K3ReN3 (space group P21/c), interstitial H
functional: r²SCAN, against HSE06's band edges
E_C − E_D: 1.49 eV
distance of the deepest charge transition level from the closer band edge: 1.25 eV
acceptor level above the VBM: 1.25 eV

trigonal BaO₃Sr₂ (space group #164), interstitial S
functional: r²SCAN, against HSE06's band edges
E_C − E_D: 2.66 eV
acceptor level above the VBM: 2.93 eV
distance of the deepest charge transition level from the closer band edge: 1.49 eV

orthorhombic BaCaSi (space group #62), interstitial C
functional: r²SCAN, against HSE06's band edges
E_C − E_D: 0.18 eV
acceptor level above the VBM: 0.49 eV
distance of the deepest charge transition level from the closer band edge: 0.18 eV

SiO2 (space group Pm-3m), S on Si's site
functional: r²SCAN, against HSE06's band edges
E_C − E_D: 5.33 eV
acceptor level above the VBM: 6.30 eV
distance of the deepest charge transition level from the closer band edge: 2.04 eV

trigonal Mg₂O₃Zn (space group #164), interstitial Co
functional: r²SCAN, against HSE06's band edges
E_C − E_D: 0.96 eV
distance of the deepest charge transition level from the closer band edge: 2.39 eV

monoclinic MoO₆Y₂, interstitial N
functional: r²SCAN, against HSE06's band edges
E_C − E_D: 1.85 eV
acceptor level above the VBM: 2.31 eV
distance of the deepest charge transition level from the closer band edge: 1.58 eV

rhombohedral O₁₆Sr₂Zr₇ (space group #148), interstitial Ni
functional: r²SCAN, against HSE06's band edges
E_C − E_D: 2.39 eV
distance of the deepest charge transition level from the closer band edge: 2.81 eV
acceptor level above the VBM: 4.75 eV

Sm3Cu3Sb4 (space group I-43d), interstitial Cl
functional: a hydrogen-like model (on r²SCAN's band mass)
remark: a hydrogen-like estimate; 4f levels left out
E_C − E_D: 0.00 eV
distance of the deepest charge transition level from the closer band edge: 0.00 eV

monoclinic CsLaMo₂O₈ (space group #15), Nb-on-Mo substitution
functional: r²SCAN, against HSE06's band edges
E_C − E_D: 3.42 eV
distance of the deepest charge transition level from the closer band edge: 1.34 eV
acceptor level above the VBM: 1.34 eV
defect capture barrier E_b (classical): 1.05 eV
acceptor-related emission peak energy: 2.30 eV

orthorhombic N₃TaZn₂ (space group #36), interstitial Cu
functional: r²SCAN, against HSE06's band edges
E_C − E_D: 0.32 eV
distance of the deepest charge transition level from the closer band edge: 0.36 eV

rhombohedral BiO₆Y₃ (space group #148), Pd-on-Bi substitution
functional: r²SCAN, against HSE06's band edges
E_C − E_D: 2.68 eV
acceptor level above the VBM: 1.64 eV
distance of the deepest charge transition level from the closer band edge: 1.68 eV

triclinic Bi₇O₁₈Ta₃ (space group #1), interstitial Ni
functional: r²SCAN, against HSE06's band edges
E_C − E_D: 1.06 eV
distance of the deepest charge transition level from the closer band edge: 1.30 eV